Computed values

AuIn2La3Mg3 (space group P-62m), (10-10)-oriented surface, 13.3 Å film by HSE03 -> near-Fermi-level density of states (DOS, window half-width ≈ 0.2 eV) 0.926 states/eV per atom
Ba2In3Bi2 (space group C2/m), (100) surface, 5.8 Å film by r²SCAN -> near-Fermi-level density of states (DOS, window half-width ≈ 0.2 eV) 0.314 states/eV per atom
CoGa2 (space group Cmcm), (001)-oriented surface, 12.1 Å film by HISS -> near-Fermi-level density of states (DOS, window half-width ≈ 0.2 eV) 0.290 states/eV per atom
AuLaPtSi2 (space group P4/nmm), (100)-oriented surface, 10.8 Å film by PBEsol -> near-Fermi-level density of states (DOS, window half-width ≈ 0.2 eV) 0.498 states/eV per atom
Au2La3Si4 (space group C2/m) by PBEsol -> near-Fermi-level density of states (DOS, window half-width ≈ 0.2 eV) 0.489 states/eV per atom
AlAu3In (space group P21/m) by r²SCAN-L -> near-Fermi-level density of states (DOS, window half-width ≈ 0.2 eV) 0.281 states/eV per atom
LiRaAgAs2 (space group I-4m2), (100) surface, 6.9 Å film by HISS -> near-Fermi-level density of states (DOS, window half-width ≈ 0.2 eV) 0.157 states/eV per atom
Sc2TaNbGe2 (space group P-4m2), (001) surface, 22.1 Å film by HSE06 -> near-Fermi-level density of states (DOS, window half-width ≈ 0.2 eV) 0.691 states/eV per atom